Cs4MgAsP (R3m)
functional: r²SCAN
v_t (polycrystal): 1.219 km s⁻¹
Debye temperature from elastic constants: 112.1 K